r2SCAN+rVV10 predicts that the etch step (*Ge)(*GeH)(*Si)SiH + H2O(g) → (*GeH)(*Si)SiH(OH) + *GeH (H2O breaking the Si-Ge back bond) on (100)-oriented Si0.5Ge0.5 with a 2×1 surface whose dimer atoms each carry one H (reacting Si initially bonded to H (1.49 Å), Si (2.36 Å), Ge (2.40 Å) and Ge (2.45 Å), breaking the 2.40 Å bond, cell area 1.22 nm²) (remark: one random arrangement of the alloy) has a Si-O distance at the transition state (a bond that the reaction forms) of 1.83 Å, a Ge-H distance at the transition state (a bond that the reaction forms) of 1.98 Å, an oxygen–hydrogen separation in the transition state for the bond that breaks of 1.08 Å, a silicon–germanium separation in the transition state for the bond that breaks of 3.12 Å and a TS imaginary frequency (lower bound) of 226 cm⁻¹.
ωB97M-V//ωB97X-D3(BJ) predicts that gaseous Sn(NMe2)⁺ (cation of: (dimethylamido)tin) has a ground-state spin multiplicity (2S + 1) of 1.
ωB97X-D3(BJ) predicts that the gas-phase reaction HfCl4 + cyclo[OSiH2OSiH2] → Hf(OSiH2OSiH2Cl)Cl3 (second reactant: a molecular model of a siloxane ring of two Si; surface modeled: silica) (remark: the new group bends back onto the metal, which a surface may not allow) has a reaction entropy ΔS_r (298 K, 1 bar) of -135.3 J/(mol K) and a ZPE correction to ΔH_rxn of 3.7 kJ/mol.
PBEsol predicts that interstitial O solute atom at the Σ27 asymmetric grain boundary of bcc Mo, (1 -4 1)/(-11 -4 5), 35.4° (MLIP stability rank 8/87 (rank 1 most stable), solute coverage 0.79 atoms/nm²) (remark: not checked against measurements) has a segregation energy E_seg, referenced to the lowest-energy site in bulk Mo (negative means segregation is favorable) of -2.46 eV.
r²SCAN predicts that substitutional F on the O site adjacent to H at an interstitial site in ZrSiO4 in I4_1/amd, No. 141 (charge -1, C1 symmetry, atom: the defect's H, with 1 Si as neighbours) (remark: a nearby empty level may soften the modes too much) has a largest principal self-force constant with all other atoms frozen of 18.7 eV/Å², a self-force constant along the middle principal axis with the rest of the lattice frozen of 6.43 eV/Å² and an on-site IFC (softest axis, other atoms fixed) of 2.04 eV/Å².
r2SCAN+rVV10 predicts that a neutral C atom on N's site in bare GaN(0001)-2×2 surface with Ga adatoms (A = 1.05 nm² per surface cell) (remark: this method missed its lab check; the polar slab has an unscreened field) has an energy change on moving the atom from the sixth layer to the second layer of -0.62 eV and a layer-6-to-layer-4 segregation energy, negative values favour segregation of -0.31 eV.
harmonic transition-state theory on optB88-vdW//rev-vdW-DF2 gives the reaction TiCpCl2* → TiCl2* + (Cp)* on Al-terminated Al3Ti(110) (remark: the same calculation in rev-vdW-DF2 missed its lab check on barriers; DFT didn't follow the whole path; an earlier saddle may be higher) a lg(k_fwd/s⁻¹) at 200 °C of 0.1, a lg(k_fwd/s⁻¹) at 300 °C of 2.6, a lg(k_fwd/s⁻¹) at 400 °C of 4.3 and a log10 of the reverse rate constant in s⁻¹ at 300 °C, per site at unit coverages of 7.7.
DD-PBE0 on HSE06 geometries gives substitutional Ge on the Ga site adjacent to a vacant Ga site in wurtzite GaN in P6_3mc, No. 186 (net charge -1, electron spin 1/2, roughly Cs local symmetry) a total spin population on the Ga atoms of -0.01 electrons, a total spin population on the Ge atoms of 0.00 electrons and a total spin population on the N atoms of 1.01 electrons.
r2SCAN+rVV10 predicts that t-phase HfO2 (space group P42/nmc) with 18.8 cation% Ce (σ = 0, single SQS configuration, Hf26Ce6O64) (remark: this method missed its lab check; the tetragonal cell is distorted, and is tetragonal only on average) has a relative energy with respect to the ferroelectric Pca2_1 phase of 16.7 meV per formula unit.
HSE06 (partly with r2SCAN force constants) + T-matrix and Boltzmann transport predicts that C on Ga's site in α-Ga2O3 in R-3c (charge +1, C relaxed off the site, no free-carrier scattering, 1e20 defects/cm³) (remark: the same calculation in r2SCAN missed its lab check on dopants that give free carriers; the defect's scattering is probably a little low) has a phonon thermal conductivity normal to the c-axis at 300 K of 11.5 W m-1 K-1 and a phonon thermal conductivity parallel to the c-axis at T = 300 K of 12.7 W m-1 K-1.
r²SCAN gives an O atom (bonded to 3 In; 2.67 Å from the defect) at an O vacancy (charge +2; the missing O was bonded to 4 In; nearest metals In at 2.3 Å, In at 2.5 Å, In at 2.5 Å, In at 2.6 Å and In at 3.1 Å) in amorphous In2O3 (remark: not checked against measurements; a learned potential made the glass; without the cell's charged background, about 0.2 eV higher per unit of positive charge; with the core hole its sign may differ) an O 1s binding energy shift in the initial-state approximation, relative to the O mean in the pristine film of 0.04 eV and an initial-state O 1s core-level binding energy shift relative to the same atom in the defect-free structure of 0.32 eV.
r²SCAN predicts that an O atom (bonded to 2 In and 2 Ga; to 3 In and 1 Ga without the defect; 3.01 Å from the defect) at an O vacancy holding one H (charge -1; as H on metal; the missing O was bonded to 2 In, 1 Ga and 1 Zn; nearest metals Zn at 1.6 Å, In at 2.0 Å, In at 2.7 Å, Ga at 3.3 Å and Zn at 3.4 Å) in low-density a-InGaZnO4 (ρ = 5.53 g/cm³) (remark: not checked against measurements; a learned potential made the glass; metals trap two of the electrons, and in HSE06 such forms are almost never as stable as charge +1; includes a lasting rearrangement of the glass; without the cell's charged background, about 0.2 eV higher per unit of positive charge; with the core hole its sign may differ) has an O 1s binding energy shift in the initial-state approximation, relative to the O mean in the pristine film of 0.12 eV and an initial-state O 1s core-level binding energy shift relative to the same atom in the defect-free structure of 0.19 eV.
r²SCAN gives an O atom (bonded to 3 Ga; 3.79 Å from the defect) at interstitial H (charge -1; as a hydroxyl; nearest metals Ga at 2.4 Å, In at 2.7 Å, In at 2.8 Å, Zn at 3.0 Å and In at 3.0 Å) in amorphous In-Ga-Zn-O (In:Ga:Zn = 1:1:2) (remark: such values missed their lab check; a learned potential made the glass; it may ionize in a larger cell; metals trap two of the electrons, and in HSE06 such forms are almost never as stable as charge +1; includes a lasting rearrangement of the glass) a ¹⁷O QCC (C_Q) of 5.69 MHz and an asymmetry parameter η of the electric field gradient tensor of 0.34.
r2SCAN-D4//ωB97X-D3(BJ) gives the gas-phase dissociative ionization e⁻ + WO2Br2 → WOBr2 + O⁺ + 2 e⁻ (remark: not checked against measurements; a ground state's spin is unsure) a thermodynamic energy threshold E_thr at 0 K of 20.99 eV.
r²SCAN predicts that an O atom (bonded to 1 In and 3 Ga at 1.91 to 2.33 Å) in amorphous In-Ga oxide (In:Ga = 1:5) (defect-free, quenched sample 1) (remark: such values missed their lab check; a learned potential made the glass) has a ¹⁷O QCC (C_Q) of -1.99 MHz and an asymmetry parameter η of the electric field gradient tensor of 0.32.
r²SCAN gives an H atom (of a hydroxyl; nearest O at 0.999 and 1.64 Å; its O has In at 2.21 Å (which has 6 O), In at 2.21 Å (5 O), In at 2.21 Å (6 O)) at interstitial H (charge +1; as a hydroxyl; nearest metals Ga at 2.4 Å, In at 2.6 Å, In at 2.6 Å, Zn at 2.7 Å and In at 2.8 Å) in amorphous In-Ga-Zn-O (In:Ga:Zn = 3:1:2) (remark: such values missed their lab check, which had only other elements; a learned potential made the glass) a ²H QCC (C_Q) of 0.193 MHz and an asymmetry parameter η of the electric field gradient tensor of 0.06.
r2SCAN+rVV10 gives a C atom (bonded to O and Ru, and to Ti of the surface; one of 2 alike) of intact adsorbed tricarbonyl(2,3-dimethylbutadiene)ruthenium on bare TiN(100) (coverage 0.86 per nm²) a length of the C–O bond of 1.22 Å, a length of the C–Ru bond of 1.92 Å, a length of the C-Ti bond to the substrate of 2.29 Å and a height above the topmost non-hydrogen atom of the adsorbate-free surface of 2.0 Å.
optB86b-vdW on r2SCAN geometries predicts that Ni diffusing interstitially in W2C in P-31m, No. 162 (remark: not checked against measurements) has a barrier to migration parallel to the (001) plane of 2.15 eV, a migration energy for three-dimensional diffusion of 2.53 eV and a dissolution energy of Ni at the rate-limiting saddle point (reference: bulk nickel) of 4.34 eV.
DD-PBE0 gives interstitial molecular N2 in amorphous In-Ga-Zn-O with In:Ga:Zn of 2:1:1 (E_F at the conduction band minimum, N2 gas reservoir, average for sites adjoining voids) (remark: a learned potential made the glass; not checked against measurements; without dispersion) a formation energy at charge 0 of 1.25 eV.
PBE0-D3(BJ) gives the gas-phase reaction Ni(dmae)2 → Ni(dmae) + dmae (dmae: 2-dimethylaminoethoxo) (remark: not checked against measurements; a ground state's spin is unsure) an enthalpy of bond dissociation at 298 K of 408.2 kJ/mol and a ΔrS(298 K, 1 bar) of 244 J/(mol K).
HSE06 + Boltzmann transport with a constant relaxation time gives L12 LuPt3 in Pm-3m (r2SCAN structure) (remark: the same calculation in r2SCAN missed its lab check on Hall coefficients for a constant mean free path) an ordinary Hall coefficient R_0 in the weak-field limit at 295 K (negative for electron-like carriers) of 2.48 ×10⁻¹⁰ m³/C.
LDA gives wurtzite AlN doped with 8.33% La on the cation sites ((0001)-oriented film at +3% biaxial strain, single Al44La4N48 special quasirandom structure) (remark: not checked against measurements) a cell parameter a of 3.256 Å and a lattice constant c of 4.925 Å.
harmonic transition-state theory on rev-vdW-DF2 gives the reaction MoO2Cl2* + SiI3* → MoO2Cl* + SiClI3* on Si-terminated tetragonal MoSi2(112) (remark: this method missed its lab check on barriers; close to its periodic image, so may depend on the cell's size; only an estimate, as no saddle converged) a lg(k_f/s⁻¹) at 200 °C, site-normalised, unit coverages of 1.4, a lg(k_f/s⁻¹) at 300 °C, site-normalised, unit coverages of 3.3 and a lg(k_f/s⁻¹) at 400 °C, site-normalised, unit coverages of 4.7.
r2SCAN+rVV10 predicts that Ge on Ga's site in free-standing monolayer GaSe (remark: a lower bound, as the guest's own compounds aren't counted; not checked against measurements) has a neutral dopant formation energy in Ga-rich conditions with diamond-structure Ge as the dopant reference of 1.99 eV and a neutral dopant formation energy in Se-rich conditions with diamond-structure Ge as the dopant reference of 0.73 eV.
r2SCAN with a full core hole gives an O atom (neighbours In at 2.09 Å (which has 6 O), In at 2.11 Å (6 O), In at 2.24 Å (5 O), In at 2.26 Å (6 O); 3.19 Å from the defect) at an O vacancy (charge +2; the missing O was bonded to 1 In and 2 Ga; nearest metals Ga at 1.9 Å, In at 2.5 Å, Ga at 2.7 Å, In at 3.4 Å and Ga at 3.5 Å) in amorphous indium-gallium oxide (1:1 In:Ga) (spectrum broadened by 1 eV, photon energies calibrated using the experimental ZnO peak) (remark: not checked against measurements; a learned potential made the glass; includes a lasting rearrangement of the glass) a peak absorption cross section at the oxygen K edge (1st peak out of 2) of 0.92 Mb and a σ_abs at O K-edge peak 2 of 2 of 0.74 Mb.
detailed balance with unit sticking on r2SCAN+rVV10//rev-vdW-DF2 predicts that SiCl3CH2CHCH2 surface species on a NiSi2(111) slab with silicon termination (remark: the same calculation in rev-vdW-DF2 missed its lab check on binding energies) has a base-10 logarithm of the desorption rate constant in s⁻¹ at 200 °C of 5.8, a base-10 logarithm of the desorption rate constant in s⁻¹ at 300 °C of 8.1 and a base-10 logarithm of the desorption rate constant in s⁻¹ at 400 °C of 9.7.
r2SCAN+rVV10 predicts that monoclinic HfO2, space group P21/c, with Si substituted on 6.25% of the cation sublattice (Hf30Si2O64 SQS supercell, one configuration, matched to the polar phase's (111) plane at -3% biaxial strain, own lowest-energy orientation) (remark: the monoclinic phase is strongly distorted) has an average volume per cation of 33.48 Å^3 and a half the trace of the in-plane stress tensor (tensile positive) of -5.3 GPa.
PBEsol ΔSCF on r2SCAN geometries predicts that substitutional Si on the Al site adjacent to substitutional Si on the Al site in alpha-Al2O3 (charge -2, atom: O with 1 Si at 1.64 Å and 2 Al at 1.84 to 1.85 Å, 1.6 Å from the defect) (remark: such values missed their lab check) has an O 1s binding energy shift with respect to the pristine bulk of -0.23 eV.
scalar-relativistic r2SCAN gives a single gas-phase pair of neutral Be and Co atoms (collision: head-on, energy: CM frame, electronic state: lowest found) (remark: not checked against measurements; r2SCAN's free Co atom has a configuration that isn't the lowest in CCSD(T)) a distance of closest approach r_0 at E = 1 eV of 1.391 Å, a distance of closest approach r_0 at E = 3 eV of 1.274 Å, a distance of closest approach r_0 at E = 10 eV of 1.078 Å, a distance of closest approach r_0 at E = 30 eV of 0.863 Å and a distance of closest approach r_0 at E = 100 eV of 0.650 Å.
rev-vdW-DF2//r2SCAN+rVV10 gives the reaction Ba* + F* + Hacac(g) → Ba(acac)* + HF(g) at a top Ba atom (originally bonded to 7 F) on BaF2(111) (1.48 nm² cell) (remark: not checked against measurements) a reaction energy of the ligand's uptake of 0.39 eV.
ωB97M-V//ωB97X-D3(BJ) gives the gas-phase dissociation Ru(C2Me2)(CO)3 → Ru(C2Me2)(CO)2 + CO (C2Me2: 2-butyne) (remark: not checked against measurements) a BDE(0 K) of 1.42 eV.
HSE06 on r2SCAN geometries predicts that Bi-doped 4H-SiC (P6₃mc, 1.3×10²¹ cm⁻³, 2.78% of C sites substituted) (periodic neutral impurity centers of 3m symmetry, hexagonal site with a first shell of 4 Si, pristine r2SCAN lattice vectors, non-SOC calculation) (remark: this method missed its lab check; another form is close in energy, and other methods may prefer it; dopant states pin the Fermi level, so the carrier count is an estimate) has an optical mass for the same number of electrons added to the frozen bands of the undoped host of 0.428 m₀ and an unscreened plasma energy E_p for an equal density of conduction electrons in the frozen band structure of the undoped crystal of 1.97 eV.